Calculated properties

Q: What does DFT-r2SCAN give for rhombohedral LuAlO3 (No. 155)?
A: The lowest optical phonon at the zone centre (negative if imaginary) is 141.4 cm⁻¹.